Computed values

r2SCANh predicts that triclinic CuMg$_{30}$GaTi$_8$N$_{32}$ (No. 1) has a calculated band gap including spin-orbit coupling of 1.87 eV, a crystallographic density D$_x$ of 3.33 g/cc and an energy relative to the most stable decomposition products of 63 meV per atom. r2SCAN meta-GGA gives a (001)-oriented surface of orthorhombic Nb$_3$N$_5$ (No. 63) a surface energy σ of 1.22 J/m2.